## ZrNF (P21/c), (001) surface, 5.3 Å film
DFT (PBEsol) results
surface energy: 2.09 J/m²

## face-centered cubic Ni, (111)-oriented surface, 8.0 Å slab
DFT (PBE) results
remark: doubtful: it includes the strain energy of another functional's geometry
surface energy: 1.93 J/m²
experiment: Ni (Fm-3m): mean surface energy 1.86 J/m²